Simulation summary

r²SCAN gives LaLiN4Pu2 in Cmcm a mean Bader effective charge Q_B of Li of 0.84 e, a mean Bader effective charge Q_B of La of 1.87 e, a mean Bader effective charge Q_B of Pu of 1.97 e and a mean Bader effective charge Q_B of N of -1.66 e.

r²SCAN gives CeZn5 in P6/mmm a mean Bader effective charge Q_B of Ce of 1.38 e and a mean Bader effective charge Q_B of Zn of -0.28 e.

r²SCAN+U gives FeMn2O4 in C2/c a mean Bader effective charge Q_B of Mn of 1.67 e, a mean Bader effective charge Q_B of Fe of 1.88 e and a mean Bader effective charge Q_B of O of -1.31 e.

r²SCAN+rVV10 predicts that C6H8CoO4 in C2/c has a mean Bader effective charge Q_B of Co of 1.43 e, a mean Bader effective charge Q_B of H of 0.03 e, a mean Bader effective charge Q_B of C of 0.56 e and a mean Bader effective charge Q_B of O of -1.26 e.